Simulation summary

reaction Ru(C6H6)(chd)* → Ru(chd)* + C6H6* on Al-terminated RuAl(100) precovered with 4.3 C2H5 per nm², 1.61 nm² cell, chd: 1,3-cyclohexadiene by RPBE//rev-vdW-DF2 (remark: the barrier may be too high, as the path starts above the reactants' lowest state; the saddle has no imaginary mode on a rigid slab; the reactant is unbound in this method, so this means little) -> forward activation barrier from the adsorbed reactant 2.84 eV
the reaction HCOOH* → COOH* + H* on Ir(111) precovered with 1.9 (Cp) per nm², 1.61 nm² cell by r2SCAN+rVV10//rev-vdW-DF2 (remark: the same calculation in rev-vdW-DF2 missed its lab check on clean surfaces' barriers; the layer has a lower arrangement that the search missed) -> forward activation barrier from the adsorbed reactant 0.50 eV, reverse barrier referenced to the products adsorbed separately 1.53 eV